[HSE06] O vacancy with 2 added Cl atoms near the amorphous SiO₂/amorphous InGaZnO₄ interface, 1.3 Å into the amorphous InGaZnO4 from interface 1 (remark: one site in one model): net spin moment (charge state +2) = 0.00 μB